Crystal & Case & Theory & Remark & Result \\
\hline
tungsten substituting for zinc together with added hydrogen near the amorphous Al2O3/amorphous InGaZn4O7 interface & 6.9 Å deep in a-InGaZn4O7, measured from interface 1 & r2SCAN & one site in one model; one charge is only metastable; the glass itself may hold the carrier; a lower state of another sort isn't counted; not checked against measurements & +4/+3 trap level above the valence band edge of amorphous InGaZn4O7 1.53 eV \\
Zn on Hf's site near the interface of amorphous HfO2 on amorphous InGaZn4O7 & 1.0 Å into the amorphous HfO2 from interface 2, at a site bonded to 7 O & HISS & one site in one model; a metastable level in HSE06; includes a wider rearrangement of the stack; involves a charge at which the stack's own anions bond to each other; the same calculation in HSE06 missed its lab check & +1/0 trap level above the valence band edge of amorphous InGaZn4O7 1.84 eV \\